DFT results

Within r2SCAN+rVV10 with HSE06 band edges, Fd-3m Ge(110) on P-4m2 InGaAs2(100) [zincblende (110)] (remark: not checked against measurements) is found to have a valence offset (film less substrate) of 0.38 eV and a conduction offset (film less substrate) of 0.49 eV.
rhombohedral Sr$_{3}$P$_{2}$O$_{8}$ (0001) deposited on hexagonal gallium nitride (10-10) was studied in r2SCAN+rVV10 with HSE06 band edges, where its valence offset (film less substrate) equals -1.67 eV and its conduction offset (film less substrate) equals 2.66 eV.
cubic indium phosphide (100) deposited on tetragonal cadmium germanium arsenide (100), lattice match 3 was studied in HSE06 (remark: not checked against measurements), where its valence offset (film less substrate) equals -0.47 eV and its conduction offset (film less substrate) equals 0.46 eV.
Within HSE06, I-42d AgInTe2(001) on F-43m AgI(100), fit 2 (remark: not checked against measurements) is found to have a valence offset (film less substrate) of 0.37 eV and a conduction offset (film less substrate) of -1.10 eV.
Within r2SCAN+rVV10 with HSE06 band edges, cubic SiGe (110) deposited on trigonal SrMg$_{2}$Sb$_{2}$ (0001) is found to have a valence offset (film less substrate) of 0.31 eV and a conduction offset (film less substrate) of 0.03 eV.
cubic indium phosphide (110) deposited on tetragonal InGaAs$_{2}$ (100) [zincblende (110)] was studied in HSE06 (remark: not checked against measurements), where its valence offset (film less substrate) equals -0.48 eV and its conduction offset (film less substrate) equals 0.32 eV.
P42/nmc HfO2(101) on I41/amd CaCrO4(100) was studied in r2SCAN+rVV10 with HSE06 band edges, where its valence offset (film less substrate) equals 0.28 eV and its conduction offset (film less substrate) equals 3.03 eV.
Within HSE06, F-43m AlAs(100) on F-43m ZnSe(100), fit 2 is found to have a valence offset (film less substrate) of 0.18 eV. Experiment gives the interface of AlAs with ZnSe a valence band offset of 0.2 eV (in size, (001) face, Se-rich interface).